Simulation summary

PrHg(110)/Cu3NbSe4(110) by r²SCAN+rVV10 => shortest distance across the interface 2.60 Å, dipole potential step across the interface -0.446 eV
hexagonal C(0001)/XeF3(010) interface, coincidence cell 2 by r²SCAN+rVV10 with HSE06 band edges (remark: this method failed a lab check: a barrier's change between two metals on one substrate) => electron injection barrier 0.295 eV, hole injection barrier 3.94 eV